First-principles data

## TaPt6Zn (Fm-3m)
r2SCAN meta-GGA results
net magnetization: 0.00 μ_B/atom

## KNa2 (Fd-3m)
r²SCAN+rVV10 results
net magnetization: 0.00 μ_B/atom

## Sr4ZnSi3 (Pmm2)
r2SCAN meta-GGA results
net magnetization: 0.00 μ_B/atom

## FeTh5Se4 (C2/m)
r2SCAN meta-GGA results
net magnetization: 0.00 μ_B/atom

## AgAlSeS (Cc)
r2SCAN meta-GGA results
net magnetization: 0.00 μ_B/atom

## B2 PdCu (Pm-3m)
DFT (PBEsol) results
net magnetization: 0.00 μ_B/atom

## FeIn3 (P42/mnm)
DFT-LDA results
net magnetization: 0.00 μ_B/atom

## Ba12Sr4ZrTi15O48 (R3m)
r²SCANh results
net magnetization: 0.00 μ_B/atom

## AgInTeSe (I212121)
HSEsol results
net magnetization: 0.00 μ_B/atom

## Hf4AlSi (I422)
r2SCAN meta-GGA results
net magnetization: 0.00 μ_B/atom

## Zr2SiN (P63/mmc)
r2SCAN meta-GGA results
net magnetization: 0.00 μ_B/atom

## half-Heusler ZrPdSn
r²SCAN+rVV10 results
net magnetization: 0.00 μ_B/atom

## Cu8Al7ZrO16 (R-3m)
B3LYP results
net magnetization: 0.00 μ_B/atom

## SrMg5 (P6/mmm)
r2SCAN meta-GGA results
net magnetization: 0.00 μ_B/atom

## V2SiO4 (Fd-3m)
r²SCAN+U results
net magnetization: 0.00 μ_B/atom

## In2AlP3 (Imm2)
HSE06 hybrid DFT results
net magnetization: 0.00 μ_B/atom

## Nb3Ni3C (Fd-3m)
r2SCAN meta-GGA results
net magnetization: 0.18 μ_B/atom

## Tb11Ni4In9 (Cmmm)
r2SCAN meta-GGA results
remark: 4f moments left out
net magnetization: 0.00 μ_B/atom

## Ho2SiBr2 (R-3m)
r²SCAN+D4 results
remark: 4f moments left out
net magnetization: 0.00 μ_B/atom

## Ba3Ta2O8 (I41/a)
HSE06 hybrid DFT results
net magnetization: 0.00 μ_B/atom

## Ba4HfO6 (R-3c)
r2SCAN meta-GGA results
net magnetization: 0.00 μ_B/atom

## L12 Ag3In
r2SCAN meta-GGA results
net magnetization: 0.00 μ_B/atom

## HgGa4Sb4Te (R3m)
r²SCAN+rVV10 results
net magnetization: 0.00 μ_B/atom

## Mg7Hg8GeSi16As32 (I-4)
r²SCANh results
net magnetization: 0.00 μ_B/atom